Simulation summary

O-bound tris(dimethylamido)molybdenum fragment from the reaction of Mo(NMe2)4 with surface O-H (byproduct HNMe2) on amorphous TiO2 having 4.1 OH per nm², reaction Mo(NMe2)3* + H2 → MoH(NMe2)2* + HNMe2, 1.46 nm² supercell | rev-vdW-DF2//r2SCAN+rVV10 (remark: not checked against measurements; a lower path may exist; one patch of a glass that a learned potential made; the precursor's own reaction is doubtful) | activation barrier from the adsorbed state 0.80 eV | E_TS − E(separated reactants) 0.74 eV
SiOCH, modeled as methylated amorphous SiO2 with 2.8 Si-CH3 and 1.4 OH per nm², reaction O-H* + Ir(MeCp)(chd) → O-Ir(MeCp)(chd·H)* (Ir(MeCp)(chd) = (1,3-cyclohexadiene)(methylcyclopentadienyl)iridium), 1.45 nm² supercell | HSE06-D3(BJ)//r2SCAN+rVV10 (remark: r2SCAN+rVV10 missed its lab check on barriers; one patch of a glass that a learned potential made; the slab may have a lower form) | activation barrier from the adsorbed state 1.52 eV | E_TS − E(separated reactants) 0.61 eV
amorphous HfO2 with 6.7 OH per 100 Å² of surface, reaction C6H6O3P* + H* → C6H6 + HO3P* at a full inhibitor layer of phenylphosphonic acid (bound by PhPO3H2 + OH* → PC6H5O3* + H* + H2O; 3.3 per nm²), 1.19 nm² supercell | optB88-vdW//r2SCAN+rVV10 (remark: r2SCAN+rVV10 missed its lab check on layers' densities and losses; one patch of a glass that a learned potential made) | energy barrier 2.25 eV
bare TaN(100) (cubic, distorted), reaction [C6H5N]H* + MoO2Cl2 → [C6H5N]MoO2Cl* + HCl at a full inhibitor layer of aniline (bound by aniline → C6H6N* + ½ H2; 3.9 per nm²), 1.54 nm² supercell | r2SCAN+rVV10 (remark: not checked against measurements; from a constrained structure, not a true saddle; its electronic state is in doubt; the adsorbed precursor is ionized, so this holds only at about one per cell; the ideal slab's distortion is peculiar to this cell) | activation barrier from the adsorbed state 2.75 eV
TiN(111), with a full layer of O in the places of the next N, and H on one O in three, carrying the product of O-H* + Ru(tmm)(CO)3 → O-Ru(CO)3(tmm·H)*, reaction Ru(CO)3(tmm·H)* + H2 → RuH(CO)3(tmm·H)* + H* (with that H on an atom that held the fragment), 0.93 nm² supercell | optB88-vdW//r2SCAN+rVV10 (remark: not checked against measurements; from a constrained structure, not a true saddle; the precursor's own reaction is doubtful; the reference surface relaxed to a lower form) | activation barrier from the adsorbed state 0.68 eV | E_TS − E(separated reactants) 0.54 eV
amorphous Al2O3 with 7.2 OH per nm², carrying the product of O-H* + Ru(EtCp)(NC4H4) → O-Ru(EtCp)* + pyrrole, reaction Ru(EtCp)* + H2 → RuH(EtCp)* + H* (with that H on an atom that held the fragment), 1.11 nm² cell | r2SCAN+rVV10 (remark: not checked against measurements; one patch of a glass that a learned potential made; the precursor's own reaction is doubtful; the reference surface relaxed to a lower form; the slab has a lower form) | activation barrier from the adsorbed state 1.08 eV | E_TS − E(separated reactants) 0.78 eV | E(adsorbed products) − E(separated reactants) 0.70 eV
clean (110) surface of tungsten, reaction C5H14NSi* + H2 → SiMe3(NMe2) + H* at a full inhibitor layer of (dimethylamino)trimethylsilane (bound by SiMe3(NMe2) → SiC5H14N* + ½ H2; 2.0 per nm²), 1.48 nm² supercell | RPBE//r2SCAN+rVV10 (remark: r2SCAN+rVV10 missed its lab check on layers' densities and losses; the saddle may be that of another motion) | activation barrier from the adsorbed state 0.50 eV | E_TS − E(separated reactants) 0.54 eV | largest step barrier relative to a minimum on the path 1.26 eV
clean (10-10) surface of ruthenium, reaction Hf(NMe2)4 → C8H23HfN4* + H* (by C-H scission; Hf(NMe2)4 = tetrakis(dimethylamido)hafnium) at a full inhibitor layer of (dimethylamino)trimethylsilane (bound by SiMe3(NMe2) → SiC5H14N* + ½ H2; 2.2 per nm²), 0.92 nm² supercell | optB88-vdW//r2SCAN+rVV10 (remark: not checked against measurements; crowded by its periodic images; its electronic state is in doubt; r2SCAN+rVV10's magnetism here may be an artefact) | activation barrier from the adsorbed state 0.98 eV
H/Si(110) (1 H on each first-layer Si), reaction GeCl4 → GeCl3* + Cl* (opening one of the surface's Si-Si bonds), 1.25 nm² supercell | r2SCAN+rVV10 (remark: this method missed its lab check on barriers; a lower path may exist; a structure isn't fully relaxed) | activation barrier from the adsorbed state 2.98 eV | E_TS − E(separated reactants) 2.67 eV
clean (111) surface of platinum, reaction Ru(dmpd)2 → Ru(dmpd)* + dmpd* (Ru(dmpd)2 = bis(2,4-dimethylpentadienyl)ruthenium), 1.07 nm² supercell | r2SCAN+rVV10 (remark: this method missed its lab check on barriers; a higher saddle may lie on the way; an unconfirmed saddle; its electronic state is in doubt; the adsorbed molecule has a nearly broken bond) | activation barrier from the adsorbed state 1.89 eV
AlN(0001), with NH2 on three in four of the top Al atoms and NH3 on the rest, carrying the product of Mo(PhEt)2 → Mo(PhEt)* + PhEt, reaction Mo(PhEt)* + H2 → MoH(PhEt·H)*, 1.00 nm² cell | rev-vdW-DF2//r2SCAN+rVV10 (remark: not checked against measurements; a higher saddle may lie on the way; a lower path may exist; its electronic state is in doubt; the adsorbed and transition states count from slightly different forms of the surface; the polar slab has an unscreened field; the precursor's own reaction is doubtful; the reference surface relaxed to a lower form) | activation barrier from the adsorbed state 0.79 eV
amorphous MoO3 slab with a surface OH density of 4.1 per nm², modeling the native oxide on molybdenum, reaction C2H5O* + H2 → EtOH + H* at a full inhibitor layer of ethanol (bound by EtOH + OH* → C2H5O* + H2O; 3.4 per nm²), 1.46 nm² supercell | rev-vdW-DF2//r2SCAN+rVV10 (remark: r2SCAN+rVV10 missed its lab check on layers' densities and losses; one patch of a glass that a learned potential made) | activation barrier from the adsorbed state 1.54 eV | E_TS − E(separated reactants) 1.42 eV | E(adsorbed products) − E(separated reactants) 1.40 eV | E(separated products) − E(separated reactants) 1.66 eV | desorption energy of the gaseous by-product 0.26 eV
clean (0001) surface of cobalt, reaction C4H7O* → C3H7* + CO* at a full inhibitor layer of butanal (bound by butanal → C4H7O* + ½ H2; 6.1 per nm²), 1.47 nm² supercell | r2SCAN+rVV10 (remark: this method missed its lab check on layers' densities and losses) | energy barrier 1.20 eV
bare Cu(100), reaction Ru(EtCp)2 → C14H17Ru* + H* (by C-H scission; Ru(EtCp)2 = bis(ethylcyclopentadienyl)ruthenium) at a full inhibitor layer of aniline (bound by aniline → C6H6N* + ½ H2; 3.9 per nm²), less one molecule per cell,, 1.01 nm² cell | optB88-vdW//r2SCAN+rVV10 (remark: not checked against measurements; crowded by its periodic images; the inhibitors move aside, over an unknown barrier) | activation barrier from the adsorbed state 1.51 eV
bare CoSi2(111), ending in a Si-Co-Si trilayer, reaction Mo(CO)6 → Mo(CO)5* + CO*, 1.10 nm² cell | optB88-vdW//r2SCAN+rVV10 (remark: r2SCAN+rVV10 missed its lab check on barriers; a higher saddle may lie on the way; a lower, reacted state exists; includes a rearrangement of the surface; other bonds change too; the adsorbed molecule has a nearly broken bond) | activation barrier from the adsorbed state 0.19 eV
hydroxylated monoclinic ZrO2(-111), with 4.5 bridging OH per nm², carrying the product of O-H* + Mo(NMe2)4 → O-Mo(NMe2)3* + HNMe2, reaction Mo(NMe2)3* + H2 → MoH(NMe2)2* + HNMe2 (with further changes of bonds), 1.33 nm² supercell | rev-vdW-DF2//r2SCAN+rVV10 (remark: not checked against measurements; a barrierless path may exist; a bond of the adsorbed molecule is much longer than in the gas; includes a rearrangement of the surface; the precursor's own reaction is doubtful) | activation barrier from the adsorbed state 0.96 eV
(0001) face of beta-Si3N4 carrying 6.0 silicon-hydrogen bonds and 6.0 NH groups per square nanometre, reaction N-H* + Ru(EtCp)2 → N-Ru(EtCp)* + EtCpH (Ru(EtCp)2 = bis(ethylcyclopentadienyl)ruthenium), 1.50 nm² supercell | rev-vdW-DF2//r2SCAN+rVV10 (remark: r2SCAN+rVV10 missed its lab check on barriers) | activation barrier from the adsorbed state 2.96 eV | E_TS − E(separated reactants) 2.27 eV
disordered RuO2 on Ru(0001) with an OH density of 3.8 nm⁻² (ruthenium native-oxide model), reaction Ta(NMe2)5 → C10H29N5Ta* + H* (by C-H scission; Ta(NMe2)5 = pentakis(dimethylamido)tantalum), 1.57 nm² supercell | r2SCAN+rVV10 (remark: this method missed its lab check on barriers; one patch of a glass that a learned potential made; other bonds change too) | activation barrier from the adsorbed state 0.73 eV | E_TS − E(separated reactants) -1.78 eV
a-WO3 with 4.1 OH/nm² (W native oxide model), reaction C5H13O3Si* + H* → C5H14O3Si at a full inhibitor layer of trimethoxy(propyl)silane (bound by Si(nPr)(OMe)3 + H* → SiC5H13O2* + CH4O; 2.0 per nm²), 1.46 nm² supercell | r2SCAN+rVV10 (remark: this method missed its lab check on layers' densities and losses; one patch of a glass that a learned potential made; the reference surface relaxed to a lower form) | energy barrier 2.00 eV | heat of reaction at the DFT energy level (ΔE), to adsorbed products 0.68 eV
Si0.5Ge0.5(100)-(2×1):H (1 H per dimer atom), reaction Ge-H* + B2H6 → Ge-B2H5* + H2, 1.22 nm² supercell | HSE06-D3(BJ)//r2SCAN+rVV10 (remark: r2SCAN+rVV10 missed its lab check on barriers; one random arrangement of the alloy; other bonds change too) | activation barrier from the adsorbed state 1.25 eV | E_TS − E(separated reactants) 0.98 eV